First-principles data

evGW0@r2SCAN predicts that InSnS3 in C2/m (on the lattice of InGeS3) has a calculated band gap E_g of 1.98 eV.
r²SCAN gives CdZnTe2 in Pna21 a harmonic mean of the directional hole effective masses of 0.265 m0.
optPBE-vdW gives TiZn2Al5 in C2/m (-1% biaxial strain in the (010) plane) a mean density of states in a window of roughly ±0.2 eV centred on E_F of 0.336 states/eV per atom.
MACE-MPA-0+D3(BJ) (machine-learned potential) gives SrZrP2O8 in P-3m1 a volume of 14.4 Å³ per atom.
GGA-PBEsol predicts that CoCu in P-3m1 has a magnetic moment per atom of 0.80 μ_B/atom.
PET-OMAD-S+D3(BJ) (machine-learned potential) predicts that Hg2GeSiP4 in I-4 has a volume of 20.8 Å³ per atom.
rev-vdW-DF2 gives AgCrP2S6 (silver chromium thiophosphate) in P2/c (+1.2% uniaxial strain along [001]) (remark: not the ground state; doubtful) a harmonic mean of the directional hole effective masses of 1.174 m0.
HSE06+BSE predicts that Ba2HgMoO6 in Fm-3m has an E_B of the lowest-lying direct exciton of 0.628 eV, an optical gap (lowest bright exciton) of 3.033 eV, an absorption edge at α = 10 μm⁻¹ of 2.945 eV, an optical reflectivity at a wavelength of 589 nm of 17.54 % and a refractive index at a wavelength of 589 nm of 2.441.
GGA-PBEsol gives ReGe in P213 (on the lattice of MnGe) an average distance from each atom to its closest neighbor of 2.389 Å and a mean Re-site bond distance (CN = 13) of 2.679 Å.
PET-MAD-S 1.6 (machine-learned potential) gives Y4Ag3Zn in P4/mmm (-1% biaxial strain in the (001) plane) a volume of 23.4 Å³ per atom.
PET-MAD-S 1.6 (machine-learned potential) gives RhGeS in P21/c a compression modulus of 127 GPa.
SevenNet-0 (machine-learned potential) predicts that PdPt2Al in P4/mmm has a ΔE_f of -0.70 eV/atom.